Computed values

MgZnZrO₄ (space group Imma), for T = 300 K / r2SCAN / κ_ph ∥ a 9.8 W/(m·K) / b-axis lattice thermal conductivity 12 W/(m·K) / c-axis phonon thermal conductivity k_ph 8.6 W/(m·K)